Calculated properties

crystal  case  theory  remark  result
SiO2(101) surface in the α-cristobalite phase with a silanol number of 4.9 OH/nm² (single silanols)  etch step (*O)2(*S)SiF + HF(g) + HF(g) → (*O)2SiF2 + *SH + HF(g) (HF breaking the Si-S back bond, with a second HF as the proton's relay; S in place of one of the site's O neighbours), 1.63 nm² cell  transition-state theory on HSE06-D3(BJ)//r2SCAN+rVV10 with a ωB97M-V cluster correction  r2SCAN+rVV10 missed its lab check on barriers  log10 of the rate constant in s⁻¹ for reaction from the adsorbed state at 25 °C -12.8; log10 of the rate constant in s⁻¹ for reaction from the adsorbed state at 250 °C -2.5; log10 of the rate constant in s⁻¹ for reaction from the adsorbed state at 600 °C 3.1
CH3-terminated Si(111) (one CH3 per top-layer Si)  etch step (*Si)3Si(CH3) + HF(g) + HF(g) → (*Si)2SiF(CH3) + *SiH + HF(g) (HF breaking the Si-Si back bond, with a second HF as the proton's relay), 1.15 nm² cell  transition-state theory on HSE06-D3(BJ)//r2SCAN+rVV10 with a ωB97M-V cluster correction  r2SCAN+rVV10 missed its lab check on barriers  log10 of the rate constant in s⁻¹ for reaction from the adsorbed state at 25 °C -20.3; log10 of the rate constant in s⁻¹ for reaction from the adsorbed state at 250 °C -7.6; log10 of the rate constant in s⁻¹ for reaction from the adsorbed state at 600 °C -0.9
otherwise H-saturated Si(001)(2×1)  reaction BH2* + H* → BH* + H2(g) (elimination from an adsorbed fragment; the group's H leaves with the other site's H) at the two atoms of one dimer (Ge-BH2 and Ge-H), 2.36 nm² cell  transition-state theory on r2SCAN+rVV10  not checked against measurements; other bonds change too; the surface rearranged as it relaxed  log10[k(400 °C)/s⁻¹], starting from the first state of the path 3.1; log10[k(600 °C)/s⁻¹], starting from the first state of the path 5.8; log10[k(800 °C)/s⁻¹], starting from the first state of the path 7.5; log10[k(1000 °C)/s⁻¹], starting from the first state of the path 8.7